Simulation summary

[PET-OMat-S (machine-learned potential)] LaScGeO5 (space group C2/c), Ba substituting for La, 1 in 4: substitutional energy = 3.42 eV
[SevenNet-0 (machine-learned potential)] L12 Ni3Fe (space group Pm-3m), Mn substituting for Ni, 1 in 24: substitutional energy = 0.53 eV
[PET-OMat-S (machine-learned potential)] hexagonal SrZn₂ (space group P6/mmm, no. 191), In at the Zn position (InZn), 1 in 24: substitutional energy = -0.14 eV
[r²SCAN] monoclinic FeLiO₆Sn₂ (space group C2/c, no. 15), Ru at the Fe position (RuFe), 1 in 4 (remark: not the ground state): substitutional energy = 2.37 eV
[rVV10] monoclinic Ge₈S₃Se₅ (space group Pm, no. 6), As at the S position (AsS) (site 2 of 3), 1 in 6: substitutional energy = 1.53 eV
[r²SCAN] trigonal In₂NP (space group P3m1, no. 156), C at the P position (CP) (site 1 of 2), 1 in 8 (remark: doubtful): substitutional energy = 2.39 eV
[GGA-PBEsol] PtPdCuSn (space group I-4m2), Co substituting for Pt, 1 in 8 (remark: doubtful): substitutional energy = 0.91 eV
[AM05] hexagonal Pd₂SbZr (space group P6₃/mmc, no. 194), As at the Sb position (AsSb), 1 in 8 (remark: doubtful: it includes the strain energy of another functional's geometry): substitutional energy = 0.26 eV
[r²SCAN] LN-type O₃TiZn, Mo at the Ti position (MoTi), 1 in 8: substitutional energy = 4.49 eV
[PET-OMat-S (machine-learned potential)] full-Heusler Co₂FeGe, Re at the Fe position (ReFe), 1 in 8: substitutional energy = 1.81 eV
[GGA-PBEsol] Be2CuGaTe4 (space group I-42m), In substituting for Ga, 1 in 4: substitutional energy = 0.23 eV
[vdW-DF3-opt2] Ti6Ga2P (space group P-62m), Ge substituting for Ga, 1 in 6: substitutional energy = -0.90 eV
[GGA-PBEsol] Pt2Pd3 (space group I4/mmm), Au substituting for Pd (next to 8 Pd and 4 Pt), 1 in 15: substitutional energy = 0.02 eV
[HSE] BaSr2Zn (space group C2/m), Mg substituting for Zn, 1 in 8: substitutional energy = 0.27 eV
[HSE06+D3(BJ)] BaBi2F12 (space group P-1), O substituting for F (site 4 of 6), 1 in 24 (remark: doubtful: it includes the strain energy of another functional's geometry): substitutional energy = 3.36 eV
[r2SCAN+SOC] Zr5Al2Sn (space group Fmmm), Ti substituting for Zr (14-fold site), 1 in 20 (remark: doubtful: it includes the strain energy of another functional's geometry): substitutional energy = 0.26 eV
[HSE] hexagonal Au₅Ca (space group P6/mmm, no. 191), Ni at the Au position (NiAu) (8-fold site), 1 in 30 (remark: doubtful: it includes the strain energy of another functional's geometry): substitutional energy = 0.21 eV
[rMS-RPBEl] In7AlP2Sb6 (space group Pm), Hf substituting for In (site 3 of 7), 1 in 14 (remark: doubtful: it includes the strain energy of another functional's geometry): substitutional energy = 0.73 eV
[PET-OMAD-S (machine-learned potential)] trigonal Al₃La₃RhSn₂ (space group P31m, no. 157), Ge at the Sn position (GeSn), 1 in 6: substitutional energy = -0.26 eV
[rev-vdW-DF2] triclinic Sb₂SeTe₂ (space group P1̄, no. 2), As at the Se position (AsSe) (6-fold site), 1 in 6: substitutional energy = 1.00 eV
[r²SCAN] monoclinic Pb₃S₃Se₂Sn₂ (space group Cm, no. 8), Sb at the Se position (SbSe) (next to 6 Pb), 1 in 6: substitutional energy = 1.88 eV
[BEEF-vdW] rhombohedral Pd₄Zr₃ (space group R3̄, no. 148), Ni at the Pd position (NiPd) (site 2 of 3), 1 in 16: substitutional energy = 0.80 eV
[GGA-PBEsol] FeGe2 (space group I4/mcm), Sc substituting for Ge, 1 in 16: substitutional energy = -1.21 eV
[r²SCAN] rhombohedral LaO₃Ti (space group R3̄c, no. 167), F at the O position (FO), 1 in 18: substitutional energy = 1.26 eV
[rVV10] trigonal HfNbS₈Sn₂ (space group P3m1, no. 156), Sb at the Sn position (SbSn) (site 2 of 2), 1 in 6: substitutional energy = 0.95 eV
[r2SCAN-L] orthorhombic MoS₈VW₂ (space group Imm2, no. 44), P at the S position (P_S) (site 3 of 4), 1 in 16 (remark: doubtful: it includes the strain energy of another functional's geometry): substitutional energy = 1.87 eV
[LDA] Y6Te3Se2 (space group C2/m), S substituting for Se, 1 in 6 (remark: doubtful: it includes the strain energy of another functional's geometry): substitutional energy = -0.80 eV
[MACE-MPA-0 (machine-learned potential)] CoIn8 (space group P31m), Mg substituting for In (next to 9 In), 1 in 24: substitutional energy = -0.09 eV
[SG4] tetragonal MgNbPd₆ (space group P4/mmm, no. 123), Ti at the Nb position (TiNb), 1 in 4 (remark: doubtful: it includes the strain energy of another functional's geometry): substitutional energy = -0.52 eV
[r²SCAN] MoMnFeAl (space group P4mm), Ti substituting for Mn, 1 in 8: substitutional energy = 0.70 eV
[r²SCAN] rhombohedral AlGa₂Pt₄Y (space group R3̄m, no. 166), Zn at the Pt position (ZnPt) (4-fold site), 1 in 16: substitutional energy = 1.82 eV
[r²SCAN] monoclinic HgS₃Zn₂ (space group P2₁, no. 4), Ag at the Hg position (AgHg), 1 in 4: substitutional energy = 0.79 eV